DD-r²SCANH with spin-orbit coupling predicts that TiSnO₄ (I4₁md) has an Eg^dir − Eg (DD-r2SCANH) of 0.00 eV.
r²SCAN predicts that BaSrZnWO₆ (I4̄) has a net spin moment of 0.00 μB per atom.
r²SCAN gives D022 VAl3 (I4/mmm) a volumetric mass density of 3.79 g/cm^3, an atomization energy per atom of 4.20 eV per atom and a N(EF) of 0.171 per eV per atom.
r²SCAN predicts that Ag3PSe4 (Pmn21) has a clamped-ion permittivity ε∞ computed with the r2SCAN functional of 8.44.
GGA-PBEsol predicts that the CoNi₇Si₈(001) surface (P1̄) (no spin) has a workfunction of 4.82 eV.
r²SCAN predicts that the alpha-MoSi₂(110) surface (I4/mmm) has a r2SCAN Ead(H₂O) of -0.66 eV, a r2SCAN Ead(NH₃) of -1.06 eV and an E_ads(H₂O) − E_ads(NH₃) (r2SCAN) of 0.398 eV.
r²SCAN+rVV10 predicts that delafossite CuScO₂ (R3̄m) has an enthalpy of formation of -2.62 eV per atom.
r²SCAN+rVV10 gives the monoclinic Ga₂Se₃(010) surface a valence band maximum below the vacuum level of 5.64 eV.